Task: estimate the DFT-PBEsol result for Ag6CTe (space group P-6m2, #187) (remark: doubtful: it includes the strain energy of another functional's geometry).
Answer: ΔE_f 0.7 eV/atom

Task: estimate the HSE06@PBE result for CdZn2Te3 (space group P3m1, #156) (+1% uniaxial strain along [1-100]).
Answer: computed band gap E_g 1.4 eV

Q: What does PBE+D3(BJ) give for BeCd4Zn3Te8 (space group Pm, #6) (remark: doubtful: it includes the strain energy of another functional's geometry)?
A: The ΔE_f is -0.2 eV/atom.

Task: estimate the DFT-r2SCAN result for LiAu2 (space group P-3m1, #164).
Answer: average volume per atom 16 A^3/atom